Relaxed structures from a DFT study of interstitial H in amorphous Ga-Sn oxide (Ga:Sn = 1:1)

They can include metastable forms and reference structures, such as a clean host or a free molecule. Learned potentials proposed many of the starting structures, and made any amorphous part.

A periodic cell (Ga28HO98Sn28, charge -1), relaxed in HSE06:
155
Lattice="12.3855 0 0 0 12.3855 0 0 0 12.3855" pbc="T T T"
O 6.616 3.621 0.001
O 5.903 1.203 0.347
O 1.336 1.819 0.333
O 8.78 2.239 0.288
O 10.265 9.433 0.403
O 3.879 3.4 0.526
O 12.085 4.151 0.515
O 7.668 6.788 0.506
O 11.293 6.671 0.629
Ga 8.66 10.527 0.707
O 6.809 11.095 0.662
Sn 0.21 0.349 0.944
Sn 10.477 3.137 1.065
O 1.65 11.221 1.099
Ga 5.135 12.024 1.116
Ga 0.467 5.69 1.212
O 3.054 8.864 1.198
Ga 4.212 7.504 1.307
Sn 7.16 2.196 1.447
Ga 10.491 8.056 1.623
O 3.571 5.829 1.746
Sn 2.637 2.39 1.821
O 3.825 0.787 1.953
O 11.168 1.513 2.072
O 1.574 4.026 2.141
Ga 7.336 7.319 2.19
Ga 0.67 10.15 2.324
O 11.767 11.478 2.269
O 5.673 8.128 2.422
O 8.717 8.541 2.423
O 12.139 8.623 2.39
O 4.623 10.915 2.519
O 9.131 10.956 2.532
O 9.412 3.783 2.688
O 8.401 1.203 2.794
O 0.881 6.231 2.909
O 1.523 0.862 3.01
O 6.483 3.011 3.111
Sn 10.197 0.087 3.215
O 10.529 6.856 3.251
O 3.606 3.291 3.427
Sn 2.601 5.219 3.392
Sn 3.159 11.919 3.508
O 7.67 6.129 3.576
Ga 5.402 9.615 3.56
O 1.908 10.226 3.655
Ga 12.178 7.413 3.815
Sn 9.533 5.343 3.937
O 3.415 6.999 4.179
Sn 8.836 9.679 4.19
Sn 8.166 2.561 4.262
O 6.885 10.451 4.286
O 4.545 0.479 4.651
Ga 0.704 0.841 4.695
Sn 4.937 2.576 4.702
O 10.813 9.516 4.667
O 11.486 12.302 4.846
O 4.2 9.792 4.915
Sn 2.525 8.795 5.044
O 8.899 11.78 4.994
O 9.887 1.919 5.055
O 8.241 4.322 5.196
O 5.317 4.603 5.247
O 10.947 4.807 5.17
O 0.806 7.638 5.249
O 6.736 1.646 5.317
O 0.595 2.534 5.344
Ga 6.869 5.641 5.276
O 2.114 12.26 5.409
O 2.49 4.91 5.481
O 8.395 8.252 5.514
O 5.855 7.195 5.751
Sn 6.99 11.97 5.834
Sn 4.083 6.206 5.948
O 3.505 2.31 6.136
Sn 11.123 3.124 6.203
Ga 9.994 0.267 6.326
Ga 1.905 3.396 6.421
Sn 11.705 10.017 6.357
O 1.281 9.724 6.451
Sn 3.599 0.328 6.691
O 2.951 7.675 6.741
O 6.912 10.231 7.02
Sn 7.154 8.183 7.079
O 5.498 12.282 7.114
O 8.319 0.609 7.244
O 11.287 1.316 7.227
O 7.453 5.936 7.24
Ga 1.07 7.778 7.271
O 10.272 11.017 7.253
O 0.105 3.822 7.431
O 11.565 8.298 7.399
O 9.461 3.351 7.538
O 3.517 10.778 7.675
Ga 8.92 5.049 7.933
O 4.459 5.585 7.875
O 6.515 3.106 8.013
Ga 5.342 10.488 8.055
O 0.482 11.415 8.102
Ga 8.074 2.182 8.17
O 2.579 3.546 8.2
O 10.455 5.975 8.171
O 1.159 6.102 8.17
O 5.473 8.601 8.43
O 8.566 8.475 8.521
O 3.078 0.8 8.571
Ga 2.756 5.265 8.642
Ga 1.957 10.432 8.622
Ga 12.05 5.097 8.657
Sn 12.082 0.581 8.904
Sn 6.048 4.797 8.893
O 1.403 8.696 8.903
Sn 10.439 7.865 9.019
Sn 9.013 10.82 9.06
O 10.324 0.214 9.628
Ga 2.627 2.354 9.633
O 8.029 4.735 9.583
O 5.553 11.294 9.765
O 0.782 1.872 9.872
O 6.383 6.581 9.913
O 10.697 9.692 9.86
O 3.055 6.355 10.045
O 8.398 2.065 10.088
Ga 3.921 12.207 10.127
O 11.939 7.03 10.2
Sn 4.711 7.654 10.16
O 11.652 4.459 10.322
O 2.357 11.211 10.336
O 4.865 4.117 10.392
O 9.448 6.997 10.631
Sn 1.426 7.619 10.624
O 3.931 1.546 10.766
O 3.175 8.738 10.756
O 2.085 3.853 10.853
Ga 9.686 1.107 11.103
Sn 8.204 3.723 11.237
Sn 7.673 7.725 11.186
Ga 0.336 3.146 11.324
O 8.103 9.725 11.329
Ga 10.819 5.869 11.398
O 5.867 8.719 11.373
Ga 6.249 10.508 11.358
Ga 11.51 9.944 11.506
Ga 5.051 2.682 11.68
O 11.14 2.056 11.784
O 0.772 9.161 11.757
O 11.857 11.739 11.767
Sn 3.307 5.116 12.022
O 4.596 6.64 12.041
O 4.363 11.252 11.998
Sn 2.647 10.13 12.115
O 9.61 4.626 12.208
O 1.592 6.245 12.195
H 10.427 11.836 12.188
O 9.444 12.065 12.28

A periodic cell (Ga28O98Sn28), relaxed in r2SCAN:
154
Lattice="12.3855 0 0 0 12.3855 0 0 0 12.3855" pbc="T T T"
O 6.542 3.617 0.02
O 10.081 9.434 0.218
O 9.795 12.139 0.174
O 5.906 1.165 0.309
O 1.146 1.791 0.308
O 8.719 2.21 0.302
O 11.981 4.176 0.424
O 7.915 7.075 0.428
O 3.77 3.353 0.519
O 7.008 11.054 0.514
Sn 12.142 0.365 0.558
O 11.273 6.694 0.557
Ga 8.824 10.758 0.875
O 1.411 11.285 0.882
Sn 10.396 3.158 1.078
Ga 5.087 12.041 1.051
Ga 0.43 5.676 1.196
O 3.026 8.936 1.189
Ga 4.161 7.543 1.333
Sn 7.096 2.198 1.476
Ga 10.409 8.063 1.512
O 3.551 5.835 1.725
Sn 2.461 2.314 1.811
O 3.742 0.736 1.857
O 11.148 1.625 2.124
O 1.465 4.049 2.094
Ga 7.37 7.403 2.122
Ga 0.591 10.273 2.228
O 11.675 11.591 2.16
O 12.018 8.741 2.288
O 5.684 8.152 2.406
O 8.754 8.597 2.479
O 4.781 10.964 2.5
O 9.324 3.796 2.717
O 9.154 11.007 2.687
O 8.336 1.205 2.833
O 0.874 6.341 2.846
O 1.587 0.853 3.118
O 6.423 3.034 3.144
O 10.542 6.844 3.191
Sn 10.221 0.197 3.297
O 3.51 3.276 3.375
Sn 2.538 5.221 3.359
O 7.671 6.152 3.483
O 1.858 10.247 3.549
Sn 3.198 11.885 3.499
Ga 5.465 9.63 3.561
Ga 12.143 7.562 3.744
Sn 9.558 5.369 3.965
O 3.431 7.001 4.13
Sn 8.163 2.606 4.283
Sn 8.912 9.657 4.268
O 6.907 10.362 4.49
O 4.582 0.499 4.607
Sn 4.89 2.586 4.638
O 10.899 9.438 4.699
Ga 0.76 0.767 4.762
O 4.151 9.9 4.808
O 9.904 1.843 5.048
Sn 2.527 8.794 4.953
O 11.548 12.194 4.956
Ga 6.82 5.675 5.136
O 8.95 11.779 5.053
O 8.209 4.386 5.217
O 5.285 4.617 5.19
O 10.944 4.702 5.181
O 0.826 7.655 5.173
O 6.758 1.678 5.377
O 0.573 2.447 5.416
O 2.151 12.146 5.444
O 2.446 4.9 5.461
O 8.423 8.197 5.558
O 5.844 7.21 5.704
Sn 7.065 12.022 5.84
Sn 4.054 6.18 5.925
O 3.49 2.295 6.102
Sn 11.129 3.038 6.284
Ga 9.998 0.239 6.429
Ga 1.887 3.381 6.434
O 1.375 9.718 6.444
Sn 11.806 10.071 6.369
Sn 3.619 0.311 6.668
O 2.986 7.699 6.689
O 5.511 12.135 7.033
Sn 7.151 8.104 7.092
Ga 1.125 7.72 7.215
O 10.172 10.881 7.216
O 8.303 0.541 7.338
O 7.412 5.929 7.28
O 11.636 8.261 7.312
O 11.204 1.227 7.443
O 7.3 10.352 7.387
O 9.393 3.287 7.508
O 0.132 3.776 7.46
O 3.554 10.753 7.692
Ga 8.904 5.005 7.896
O 4.454 5.583 7.864
O 6.455 3.038 8.062
O 10.481 5.882 8.068
O 1.213 6.042 8.116
Ga 5.391 10.5 8.081
O 0.361 11.296 8.079
Ga 8.03 2.141 8.213
O 2.619 3.5 8.186
O 8.674 8.399 8.445
O 5.546 8.632 8.389
O 3.081 0.791 8.535
Ga 1.948 10.376 8.531
Ga 12.092 5.058 8.683
Ga 2.781 5.206 8.689
Sn 8.978 10.503 8.811
Sn 6.041 4.791 8.873
Sn 10.56 7.736 8.916
O 1.42 8.637 8.87
Sn 11.905 0.295 9.194
Ga 2.518 2.299 9.605
O 8.026 4.69 9.569
O 9.904 12.265 9.6
O 10.672 9.596 9.709
O 5.568 11.417 9.713
O 0.679 1.782 9.843
O 6.417 6.613 9.887
O 8.351 1.975 10.121
O 3.086 6.339 10.069
O 11.998 6.857 10.11
Ga 3.886 12.217 10.06
Sn 4.744 7.654 10.246
O 11.531 4.338 10.279
O 2.351 11.187 10.251
O 4.836 4.15 10.416
O 9.505 6.97 10.538
O 8.002 9.999 10.505
Sn 1.427 7.598 10.612
O 3.84 1.531 10.776
O 2.012 3.852 10.782
O 3.185 8.74 10.768
Sn 7.777 7.835 11.003
O 12.045 11.742 11.133
Ga 9.517 0.888 11.178
Sn 8.141 3.66 11.23
Ga 0.295 3.089 11.289
Ga 6.274 10.595 11.253
Ga 10.797 5.772 11.39
O 5.991 8.773 11.379
Ga 11.409 9.988 11.359
Ga 4.971 2.666 11.678
O 0.663 9.148 11.671
O 11.074 1.906 11.75
O 4.391 11.206 11.95
Sn 3.303 5.113 12.023
O 4.632 6.669 12.083
Sn 2.565 10.172 12.064
O 9.509 4.625 12.224
O 1.578 6.236 12.187
